DFT results

formula	case	theory	remark	Ga 2p3/2 binding energy (referenced to the vacuum level of the adsorbate-free surface, calibrated to one measured line) [eV]
bare GaN(10$\bar{1}$0) surface	surface Ga atom (bonded to 4 N, and to Al of the adsorbate; 1.2 Å below the adsorbate-free surface's top heavy atom) beside intact adsorbed AlCl3, at a coverage of 1.01/nm²	r2SCAN ΔSCF on r2SCAN+rVV10 geometries	its lab check passed, but had no case like this; its calibration, in a metal, may not carry over; at best metastable, as a reacted form is lower	1121.78
hydroxyl-covered β-Ga$_{2}$O$_{3}$(010) slab with 5.8 terminal and 5.8 bridging OH per nm² of surface	surface Ga atom (bonded to 4 O, and to N of the adsorbate; 1.9 Å below the adsorbate-free surface's top heavy atom) beside the adsorbed product of the step O-Sn(NMe2)3* + H2O → O-Sn(NMe2)2(OH)* + HNMe2 (earlier: Sn(NMe2)4 binds at O-H and loses NMe2 as HNMe2), at a coverage of 0.73/nm²	HSE06 ΔSCF on r2SCAN+rVV10 geometries	its lab check passed, but had no case like this; its calibration, in a metal, may not carry over; the product may have lower forms	1122.71